We ran PBE0@PBE on tetragonal La2PbS4 (I-42d) ((110)-plane biaxial strain: -1.6%) and found that its theoretical minimum direct energy gap is 4.030 eV.
When tetragonal LaNi2GaSi (I4mm) is calculated with PET-OMat-S (machine-learned potential), the B_0 is 101 GPa.
We ran AM05 on IrCo (R-3m) (+1.6% uniaxial strain along [11-20], other dimensions held) (remark: not the ground state) and found that its theoretical bandgap is 0.00 eV.
We ran PBEsol0 on trigonal TiAsCl (P3m1) ((0001)-plane biaxial strain: +1%) and found that its theoretical minimum direct energy gap is 2.341 eV.